Simulation summary

RPBE//rev-vdW-DF2 predicts that the reaction Ru(EtCp)(dmpd)* → Ru(dmpd)* + (EtCp)* on Ru(0001) precovered with 10.1 H per nm² (1.59 nm² cell, dmpd: 2,4-dimethylpentadienyl) (remark: the layer rearranges into a higher form than its reference, and a lower one may exist; the search may have missed a lower arrangement of the layer; any barrier to entering the layer is left out; DFT didn't follow the whole path; the saddle is mainly another motion than the bond's breaking) has an Ea,app (from the gas-phase reactant) of 2.59 eV.

rev-vdW-DF2 predicts that the band of the Al-O stretch of OH bonded to two Al and Hf (mixed with the skeletal bend at Al bonded to six O; motion of the slab's own bonds; one mode per cell) at the reacting site after the step O-H* + HfI4 → O-HfI3* + HI on hydroxylated α-Al2O3(0001), with 15.3 bridging OH per nm² (1.4 nm² cell) (remark: not checked against measurements; the product may have lower forms; less sure, as it couples to atoms that were held) has an integrated IR absorption intensity per cell, polarised along the surface normal of 35 km/mol.